Simulation summary

rev-vdW-DF2 run on surface reaction CHCCHCHCHCHO* + O* ⟶ CHCCHCCHCHO* + OH* on the Ru(0001) slab finished: r(C···H) of the scissile bond in the transition structure = 1.54 Å, length of the forming H-O bond in the transition state = 1.31 Å, ν‡ (magnitude of the imaginary frequency, fixed slab) = 1654 cm-1, net Bader charge of the adsorbate at the transition state = -1.86 e, ZPE(TS) − ZPE(reactant state) = -0.15 eV